| Crystal | Case | Method | Remark | Fermi level above the monoclinic HfO2 VBM at which charge states +4 and +3 have equal formation energy [eV] |
|---|---|---|---|---|
| complex of one oxygen vacancy and 2 hydrogen atoms near the m-HfO2(001)/a-SiO2 interface | m-HfO2 side of interface 1, defect-interface separation 1.5 Å | r2SCAN | one site in one model; a metastable level in HSE06; the passivant doesn't stay bonded at the defect; includes a wider rearrangement of the stack; its depth differs with its charge; the same calculation in HSE06 missed its lab check | 2.29 |